{"compound": "Si(110) with all other surface sites terminated by H", "system": "reaction Si2Cl6(g) → Si2Cl5* + Cl* (dissociative adsorption) at two bonded surface atoms (bare Si and bare Si), cell area 1.25 nm²", "method": "HSE06-D3(BJ)//r2SCAN+rVV10", "remark": "its k-points omit Γ, so the gap may be too wide", "calculated gap of the thin slab with its surface states (before the step) [eV]": 1.40, "highest occupied level of the slab (before the step, relative to vacuum) [eV]": -5.37, "lowest unoccupied level of the slab (before the step, relative to vacuum) [eV]": -3.97, "calculated gap of the thin slab with its surface states (at the transition state) [eV]": 2.06, "calculated gap of the thin slab with its surface states (with the products adsorbed) [eV]": 2.50}
{"compound": "NH2/NH-terminated a-Si3N4 (4.3 NH2 nm⁻², 4.3 NH nm⁻²)", "system": "etch step (*N)3Si(NH2) + H2O(g) → (*N)2Si(NH2)(OH) + *NH (H2O breaking the Si-N back bond), initial d(Si-N) = 1.73, 1.73, 1.79, 1.79 Å at the reacting Si, 1.79 Å bond broken, cell area 1.16 nm²", "method": "HSE06-D3(BJ)//r2SCAN+rVV10", "remark": "its edge-sharing tetrahedra may be unusually reactive; one patch of a glass that a learned potential made; one site of one small amorphous model; the surface is metastable, as it has a lower form", "calculated gap of the thin slab with its surface states (with the products adsorbed) [eV]": 4.26}
{"compound": "α-cristobalite SiO2(101) with 4.9 Si-H per nm²", "system": "etch step (*O)3SiH + HF(g) + H2O(g) → (*O)3SiF + H2(g) + H2O(g) (HF replacing H, with H2O as the proton's relay), cell area 1.63 nm²", "method": "HSE06-D3(BJ)//r2SCAN+rVV10", "calculated gap of the thin slab with its surface states (before the step) [eV]": 8.44, "highest occupied level of the slab (before the step, relative to vacuum) [eV]": -8.95, "lowest unoccupied level of the slab (before the step, relative to vacuum) [eV]": -0.51, "calculated gap of the thin slab with its surface states (at the transition state) [eV]": 7.21, "calculated gap of the thin slab with its surface states (after the step, with any gaseous product gone) [eV]": 8.49, "highest occupied level of the slab (after the step, with any gaseous product gone, relative to vacuum) [eV]": -9.13}